- Hf6CoBi2 intermetallic [P-62m, #189], under biaxial strain of +3% in the (0001) plane, other dimensions fixed: GGA-PBE mean distance to the nearest neighbour 2.886 Å, shortest distance from Hf to its first shell of neighbours 2.613 Å, longest distance from Hf to its first shell of neighbours 3.630 Å
- sodium platinum carbide NaPt3C [P6/mmm, #191], at the lattice parameters of NaPt3B: r²SCAN mean distance to the nearest neighbour 2.258 Å, mean distance from the C site to its 6 nearest neighbours 2.130 Å
- Ga2B2N3P [P3m1, #156], at the lattice parameters of Al2B2N3P: r2SCAN+D3(BJ) mean distance to the nearest neighbour 1.887 Å, mean distance from the Ga site to its first shell of neighbours 2.518 Å
- yttrium ruthenium rhodium silicide YRu2RhSi2 [Cmmm, #65], under +1.12% shear between [100] and [001]: GGA-PBEsol mean distance to the nearest neighbour 2.516 Å, shortest distance from Si to its first shell of neighbours 2.386 Å, longest distance from Si to its first shell of neighbours 2.413 Å
- zirconium hafnium oxide ZrHfO4 [P-4m2, #115], +3.6% strain along the [110] axis, no transverse cell relaxation: GGA-PBE mean distance to the nearest neighbour 2.086 Å, shortest distance from Zr to its first shell of neighbours 2.091 Å, longest distance from Zr to its first shell of neighbours 2.091 Å
- WSiC2 [P3m1, #156], under biaxial strain of +2.25% in the (0001) plane, other dimensions fixed: GGA-PBEsol mean distance to the nearest neighbour 1.960 Å, shortest distance from C to its first shell of neighbours 1.915 Å, longest distance from C to its first shell of neighbours 2.110 Å
- WMoCo6 [P-6m2], +2% uniaxial strain along [0001], other dimensions held: GGA-PBE mean distance to the nearest neighbour 2.501 Å, shortest distance from Mo to its first shell of neighbours 2.552 Å, longest distance from Mo to its first shell of neighbours 2.573 Å
- Bi2Sb2Se3Te3 [R3m, #160], under biaxial strain of -3% in the (0001) plane, other dimensions fixed: PBE+D3(BJ) mean distance to the nearest neighbour 2.944 Å, shortest distance from Sb to its first shell of neighbours 2.942 Å, longest distance from Sb to its first shell of neighbours 2.969 Å
- WTaS4, sheet, on the lattice of WVS4: GGA-PBE mean distance to the nearest neighbour 2.422 Å, height between the outermost atoms 3.197 Å, mean distance from the Ta site to its 6 nearest neighbours 2.447 Å
- Sr3ZrHfTiO9 [Amm2, #38], under biaxial strain of +1.5% in the (100) plane, other dimensions fixed: r²SCAN mean distance to the nearest neighbour 2.148 Å, shortest distance from Ti to its first shell of neighbours 1.958 Å, longest distance from Ti to its first shell of neighbours 2.032 Å
- cobalt nickel silicide CoNi3Si8 [P4/mmm, #123], under biaxial strain of +2% in the (001) plane, other dimensions fixed: GGA-PBE mean distance to the nearest neighbour 2.360 Å, shortest distance from Co to its first shell of neighbours 2.356 Å, longest distance from Co to its first shell of neighbours 2.356 Å
- lithium lead aluminum phosphide LiPbAlP2 [Pmmm, #47], at the lattice parameters of LiPbAlAs2: DFT-LDA mean distance to the nearest neighbour 2.596 Å, mean distance from the P site to its 4 nearest neighbours 2.571 Å
- scandium indium nitride Sc3InN4 [Pm-3m, #221], at the lattice parameters of Sc3TiN4: DFT-LDA mean distance to the nearest neighbour 2.181 Å, mean distance from the In site to its 6 nearest neighbours 2.181 Å
- SnGeSc4Se4Te4, 2D sheet: GGA-PBEsol mean distance to the nearest neighbour 2.706 Å, height between the outermost atoms 10.98 Å, lattice constant a 3.953 Å, lattice constant b 6.836 Å, mean distance from the Sc site to its first shell of neighbours 2.739 Å
- CrOCl, sheet: GGA-PBEsol mean distance to the nearest neighbour 2.079 Å, height between the outermost atoms 5.042 Å, lattice constant a 3.160 Å, lattice constant b 3.833 Å, mean distance from the Cr site to its 2 nearest neighbours 1.965 Å
- PrAuPb intermetallic [P63/mmc, #194], at the lattice parameters of PrAuSn: GGA-PBE mean distance to the nearest neighbour 2.962 Å, mean distance from the Pb site to its 3 nearest neighbours 2.745 Å